Computed values

amorphous In-Ga-Zn oxide (In:Ga:Zn = 1:4:1), Ga atom (bonded to 4 O; 3.45 Å from the defect) at an O vacancy holding one H (charge -1; as H on metal; the missing O was bonded to 3 Ga; nearest metals Ga at 1.6 Å, Ga at 1.7 Å, Ga at 2.1 Å, Ga at 3.4 Å and Ga at 3.5 Å) by LAK on r²SCAN geometries (remark: such values missed their lab check; a learned potential made the glass; metals trap two of the electrons, and in HSE06 such forms are almost never as stable as charge +1; the sign means little, as η is near 1) => ⁷¹Ga C_Q 9.4 MHz